{"compound": "monoclinic Bi₃ScSe₆", "space_group": "P2₁/m", "method": "HSE06 hybrid DFT", "calculated band gap [eV]": 1.2}
{"compound": "Mg4In5Ga", "space_group": "P-1", "method": "r2SCAN meta-GGA", "bulk modulus [GPa]": 48}
{"compound": "tetragonal TaNi₅Cu₂(001) surface", "space_group": "I4/mmm", "system": "no spin", "method": "r2SCAN meta-GGA", "surface energy [J/m²]": 1.9}
{"compound": "triclinic KBiCu₂S₃", "space_group": "P1̄", "method": "BSE on r²SCAN", "linear dichroism of the S K edge [Mb]": 0.40, "depth of the S K edge's first peak under the conduction band by the Bethe-Salpeter equation [eV]": 0.2}
{"compound": "hexagonal LaAu₃Si₂", "space_group": "P6/mmm", "method": "r2SCAN meta-GGA", "volume [Å³ per atom]": 20}
{"compound": "monoclinic SnSe₂", "space_group": "P2₁/c", "method": "HSE06+D3", "formation energy [eV per atom]": -0.3, "expt.": "SnSe2 (P-3m1): formation enthalpy = -124.7 kJ/mol (298 K)"}
{"compound": "hexagonal AlS", "space_group": "P6₃/mmc", "method": "AMSET without the carriers' screening of phonons (r²SCAN's bands fitted to HSE06's, with spin-orbit coupling)", "mobility of holes at 600 K by AMSET [cm²/(V s)]": 14, "peak power factor with holes at 600 K by AMSET [μW/(cm K²)]": 7.5, "Seebeck coefficient with 10¹⁹ holes per cm³ at 600 K by AMSET [μV/K]": 431, "peak figure of merit with holes at 600 K for an assumed lattice": 0.39, "mobility of holes at 600 K by AMSET along the second-best axis [cm²/(V s)]": 3, "rate at which polar phonons scatter holes in the pure crystal at 600 K [per ps]": 120.5}
{"compound": "tetragonal Pd₅Cd₃", "space_group": "I4/mmm", "method": "r2SCAN meta-GGA", "resistivity at 300 K of a square wire 8 nm wide in r2SCAN, with any correction for spin-orbit coupling [μΩ cm]": 33.5, "Drude lifetime of the electrons at 300 K [fs]": 44.6, "phonon-limited resistivity at 77 K by Ziman's formula in r2SCAN, with any correction for spin-orbit coupling [μΩ cm]": 1.28, "plasma energy in r2SCAN [eV]": 4.04, "rise of the phonon-limited resistivity with temperature at 300 K in r2SCAN, with any correction for spin-orbit coupling [% per K]": 0.349, "ratio of the highest to the lowest resistivity by direction in r2SCAN, with any correction for spin-orbit coupling": 1.04}
{"compound": "As2SO6", "space_group": "P21212", "method": "evGW0 from r²SCAN", "least direct gap by evGW0 [eV]": 7.59}
{"compound": "tetragonal Ga₂TeS₂", "space_group": "I4₁md", "method": "r²SCAN+rVV10", "static dielectric constant": 9}
{"compound": "orthorhombic Y₃Pd₂Si₃", "space_group": "Cmcm", "method": "r2SCAN meta-GGA", "magnetic moment [μB per atom]": 0.0}
{"compound": "tetragonal SrCaZn", "space_group": "P4/nmm", "method": "r2SCAN meta-GGA", "phonon-limited resistivity at 300 K along the best direction [μΩ cm]": 25.13}